Calculated properties

HSE06 predicts that Co at the B position in zinc blende boron nitride (charge -1, spin 3/2, about Td symmetry, nucleus: B with 4 N at 1.50 to 1.58 Å, 2.59 Å from the atom with the most spin, mean of 12 alike) (remark: in a test radical the isotropic part was over 25% off the all-electron value) has an isotropic ¹¹B hyperfine coupling a of 0.33 MHz and an axial ¹¹B hyperfine coupling b (A∥ = a + 2b) of 1.23 MHz.